First-principles data

PdCu₂Au (P4/mmm, #123) by r²SCAN → spectral reflectance R(λ) at 450 nm 54 %, spectral reflectance R(λ) at 550 nm 61 %, spectral reflectance R(λ) at 633 nm 64 %, spectral reflectance R(λ) at 650 nm 65 %
Sc₃Mg₃Ag₂ (Pmmm, #47) by r²SCAN → spectral reflectance R(λ) at 450 nm 48 %, spectral reflectance R(λ) at 550 nm 50 %, spectral reflectance R(λ) at 633 nm 54 %, spectral reflectance R(λ) at 650 nm 55 %